First-principles data

Task: estimate the r²SCAN result for SrPdSn4 (Cmcm).
Answer: absorptive part of the interband relative permittivity at 3 eV 10 and absorptive part of the interband relative permittivity at 5 eV 5.6

Q: What does r2SCAN+rVV10 give for CoIrTe4 (P2/m)?
A: The absorptive part of the interband relative permittivity at 3 eV is 11 and the absorptive part of the interband relative permittivity at 5 eV is 8.0.

Task: estimate the r²SCAN result for Mg3Ag7Zn2 (I4/mmm).
Answer: absorptive part of the interband relative permittivity at 0.5 eV 70, absorptive part of the interband relative permittivity at 0.75 eV 19, absorptive part of the interband relative permittivity at 1 eV 8.1, absorptive part of the interband relative permittivity at 1.25 eV 4.1, absorptive part of the interband relative permittivity at 1.5 eV 2.4 and absorptive part of the interband relative permittivity at 2 eV 6.2

Task: estimate the r²SCAN result for EuPdP (P63/mmc).
Answer: absorptive part of the interband relative permittivity at 0.5 eV 22, absorptive part of the interband relative permittivity at 0.75 eV 33, absorptive part of the interband relative permittivity at 1 eV 27, absorptive part of the interband relative permittivity at 1.25 eV 13, absorptive part of the interband relative permittivity at 1.5 eV 10 and absorptive part of the interband relative permittivity at 2 eV 10